Task: estimate the WC result for TiZr2Ge2 (P4/mbm, No. 127).
Answer: DOS near E_F (about ±0.4 eV) 0.851 states/eV per atom

Q: What does DFT (PBEsol) give for CsAg3Te2 (C2/m)?
A: The shear modulus (VRH average) is 6.80 GPa, the polycrystalline Young's modulus (Hill) is 17.08 GPa, the Poisson's ratio from the Hill-averaged bulk and shear moduli is 0.256, the speed of sound (longitudinal, polycrystalline) is 1.971 km s⁻¹, the isotropic aggregate V_S is 1.129 km s⁻¹ and the Debye temperature from elastic constants is 112.2 K.

Q: What does DFT (PBEsol) give for the SrTe2(100) surface (I4/mcm, No. 140) (3.5 Å film)?
A: The calculated minimum direct band gap is 0.870 eV.

Task: estimate the DFT (PBEsol) result for the PdMnYSi2(100) surface (I-4m2, No. 119) (8.0 Å film) (remark: doubtful).
Answer: magnetic moment per atom 0.14 μB/atom

Task: estimate the DFT (PBEsol) result for the Ni4CaSi2(101) surface (I4/mcm, No. 140) (10.1 Å film) (remark: doubtful: the cells may differ in a second way, such as a distortion that only some of them made, so their differences needn't come from the stated change).
Answer: DOS near E_F (about ±0.2 eV) 0.573 states/eV per atom

Task: estimate the hybrid DFT (HSE06) result for Ga5AlN6 (Pmm2).
Answer: cell parameter a 3.167 Å, lattice constant b 9.497 Å and c-axis length 4.475 Å

Q: What does DFT (r2SCAN) give for the (110) surface of LaNiGe2 (Pnma) (9.0 Å film)?
A: The mean distance to the closest neighbouring atom is 2.505 Å, the film thickness (nucleus to nucleus) is 8.474 Å and the min. internuclear distance is 2.334 Å.

Task: estimate the DFT (PBEsol) result for the Na_Ca defect (site 1 of 2) in MnCa3N4 (Pmn21, No. 31) (1 in 12).
Answer: DOS near E_F (about ±0.4 eV) 0.358 states/eV per atom, spin polarization near the Fermi level 65.60 %, net magnetic moment of the simulation cell (spin only) 3 Bohr magnetons and maximum atom-resolved spin moment 0.607 Bohr magnetons

Task: estimate the hybrid DFT (HSE06) result for the Cu_i^{0} defect in Zn7MgSSe7 (Cm, No. 8) (32-atom cell, from the pure elements) (remark: doubtful: it includes the strain energy of another functional's geometry).
Answer: energy of formation 2.99 eV

Task: estimate the DFT (r2SCAN) result for Ru2SrO6 (P63/mcm, No. 193).
Answer: shear modulus (VRH average) 35.32 GPa, polycrystalline Young's modulus (Hill) 95.23 GPa, elastic stiffness c11 213.6 GPa, elastic stiffness c12 143.9 GPa, elastic stiffness c13 58.88 GPa and elastic stiffness c33 104.2 GPa

Q: What does hybrid DFT (HSE06) give for Al3AgLa12 (P4/mmm, No. 123)?
A: The DOS near E_F (about ±0.4 eV) is 1.000 states/eV per atom.

Q: What does DFT (PBEsol) give for the Ni5Ta(100) surface (Cmmm, No. 65) (9.0 Å film)?
A: The surface energy γ is 2.79 J m-2.